Calculated properties

[RPBE ΔSCF on r2SCAN+rVV10 geometries] bare NiAl(110), surface Ni atom (bonded to 6 Al and 4 Ni, and to Si of the adsorbate; 0.1 Å below the adsorbate-free surface's top heavy atom) beside reacted SiHCl3 (split into Cl2HSi (on Ni) and Cl (on Al and Ni)), coverage 1.08 per nm² (remark: its lab check passed, but had no case like this; other products may be lower): E_B(Ni 2p3/2) (E_F = 0, calibrated to one experimental line) = 853.49 eV, Ni 2p3/2 BE shift from the substrate signal = 0.62 eV
[r2SCAN ΔSCF on r2SCAN+rVV10 geometries] bare, unpassivated NiSi(010) (space group No. 62, Pnma setting, b shortest), surface Ni atom (bonded to 4 Si, and to Cl of the adsorbate; 0.1 Å above the adsorbate-free surface's top heavy atom) beside reacted Si2Cl6 (split into Cl4Si2 (on Ni and Si) and 2 × Cl (on Si)), surface coverage 0.89 nm⁻² (remark: its lab check passed, but had no case like this; the thin slab distorts; the surface is metastable, as it has a lower form; its calibration, in a metal, may not carry over; other products may be lower): E_B(Ni 2p3/2) (E_F = 0, calibrated to one experimental line) = 852.82 eV